Computed values

* (001) Ga$_2$CdGeO$_6$ surface (C2/c), 7.9 Å thick layer: r²SCAN conduction band minimum below the vacuum level 5.3 eV
* (001) CdFrI$_3$ surface (C2/m), 12.2 Å thick layer: r²SCAN+D3(BJ)-ATM conduction band minimum below the vacuum level 2.6 eV
* (100) BiPbFr surface (Imm2), 10.3 Å thick layer: HSE06 conduction band minimum below the vacuum level 2.5 eV
* AlScO$_3$, (010)-oriented film, ~8 Å thick, indexed on the ordered crystal's axes, outermost Sc replaced by In: HISS+SOC conduction band minimum below the vacuum level 3.3 eV
* Sn$_2$ZrSSe$_5$ (Cm), two-dimensional (2D) nanosheet, 1 ML: r²SCAN conduction band minimum below the vacuum level 5.5 eV
* NaBeP (P4/nmm), (100) surface, 9.4 Å film: r²SCAN+D4 conduction band minimum below the vacuum level 2.2 eV
* (110) KHS surface (Pmc2$_1$), 4.1 Å thick layer: HSE06 conduction band minimum below the vacuum level 1.1 eV
* (100) TiCsSeS$_2$ surface (P$\bar{1}$), 5.4 Å thick layer: r²SCAN conduction band minimum below the vacuum level 3.6 eV
* (110) SnGe$_5$ surface (Cmc2$_1$), H-terminated 12.3 Å slab: HISS conduction band minimum below the vacuum level 3.3 eV
* (100) AuRbSe surface (Cmcm), 10.1 Å thick layer: r²SCAN conduction band minimum below the vacuum level 2.2 eV
* (100) Ga$_2$In$_3$P$_5$ surface (C2), 18.0 Å thick layer: r²SCAN conduction band minimum below the vacuum level 3.3 eV
* (001) HgPb$_2$F$_6$ surface (Immm), 12.2 Å thick layer: HSE06 conduction band minimum below the vacuum level 2.8 eV
* orthorhombic TlO4Cl (Pnma), (100) surface, 9.3 Å film: HISS conduction band minimum below the vacuum level 2.0 eV
* (11$\bar{2}$0) IrCdRbCl$_6$ surface (P312), 6.5 Å thick layer: HSE06 conduction band minimum below the vacuum level 4.8 eV
* SnHf$_2$Se$_6$ (P$\bar{3}$1m), two-dimensional (2D) nanosheet, layer count 3: HSE12 conduction band minimum below the vacuum level 5.5 eV
* ZrSe$_2$I$_2$, two-dimensional (2D) nanosheet: HSE12s conduction band minimum below the vacuum level 4.3 eV
* (001) Fe$_2$GeO$_5$ surface (Cmcm), 14.2 Å thick layer: HSE06 conduction band minimum below the vacuum level 6.0 eV
* (010) HgPdTl$_2$Cl$_6$ surface (C2/m), 10.2 Å thick layer: r²SCAN conduction band minimum below the vacuum level 5.0 eV
* (010) GeSiN$_2$O surface (Cc), 11.3 Å thick layer: MS1 conduction band minimum below the vacuum level 3.8 eV
* (100) K$_3$OBr surface (P4/mbm), 10.9 Å thick layer: PBEsol conduction band minimum below the vacuum level 1.0 eV
* ScSe2 (C2/m), (001) surface, 10.4 Å film: HISS conduction band minimum below the vacuum level 3.9 eV
* (110) Sn$_4$GeSe$_5$ surface (I4), 13.1 Å thick layer: MVS conduction band minimum below the vacuum level 3.5 eV
* (010) K$_3$F$_2$Br surface (Immm), 13.1 Å thick layer: r²SCAN+SOC conduction band minimum below the vacuum level 0.8 eV
* (010) Ga$_2$InScN$_4$ surface (C2/m), 6.3 Å thick layer: HSE03 conduction band minimum below the vacuum level 3.8 eV
* Th$_2$S$_2$SeH$_2$, Ce$_\text{Th}$ defect in a sheet, doped with 12.5% cerium: r²SCAN+D4 (remark: doubtful) conduction band minimum below the vacuum level 6.1 eV
* (010) Cd$_3$MgS$_3$Se surface (Cm), 4.1 Å thick layer: PBEsol conduction band minimum below the vacuum level 3.8 eV
* (110) SnSrO$_3$ surface (Cmcm), 9.2 Å thick layer: HISS conduction band minimum below the vacuum level 2.3 eV
* (010) Rb$_2$Se$_5$ surface (C2/m), 12.7 Å thick layer: HSE06 conduction band minimum below the vacuum level 3.0 eV
* AlGeO3 (P-31m), (10-10) surface, 8.4 Å film: PBEsol conduction band minimum below the vacuum level 3.7 eV
* (11$\bar{2}$0) SmNa$_3$Br$_6$ surface (R$\bar{3}$), 3.7 Å thick layer: r²SCAN conduction band minimum below the vacuum level 5.9 eV
* Cd2STe (Pmn21), (100) surface, 6.5 Å film: BLYP+D3 conduction band minimum below the vacuum level 3.5 eV
* (10$\bar{1}$0) ScYN$_2$ surface (R$\bar{3}$m), 3.8 Å thick layer: PBEsol conduction band minimum below the vacuum level 1.9 eV